| compound | system | functional | remark | result |
|---|---|---|---|---|
| Si3N4(0001) (β phase, NH2: 6.0 nm⁻², NH: 6.0 nm⁻²) | N atom (in Cl2H3HfN2; bonded to 2 H, N and Hf) of the adsorbed product of the step N-HfCl3* + N2H4 → N-HfCl2(NHNH2)* + HCl (earlier: HfCl4 binds at N-H and loses Cl as HCl), coverage 0.67 × 10¹⁴ cm⁻² | HSE06 ΔSCF on r2SCAN+rVV10 geometries | its lab check passed, but had no case like this; the product may have lower forms | binding energy Eb of the nitrogen 1s level with respect to the vacuum level of the surface without adsorbates (calibrated to one measured line) 404.21 eV; nitrogen 1s core-electron binding energy shift (ΔCEBE) from the same level in the substrate 3.77 eV |
| (101) surface of α-cristobalite SiO2 with a single-silanol density of 4.9 nm⁻² | N atom (in C6H20HfLaN3O2; bonded to 2 C, Hf and La) of the adsorbed product of the step La-O-H* + Hf(NMe2)4 → La-O-Hf(NMe2)3* + HNMe2 (earlier: LaCp3 binds at O-H and loses Cp as CpH, then H2O replaces the grafted group's Cp with OH, releasing CpH (twice)), coverage 0.61 × 10¹⁴ cm⁻² | HSE06 ΔSCF on r2SCAN+rVV10 geometries | its lab check passed, but had no case like this; the product may have lower forms | binding energy Eb of the nitrogen 1s level with respect to the vacuum level of the surface without adsorbates (calibrated to one measured line) 403.94 eV |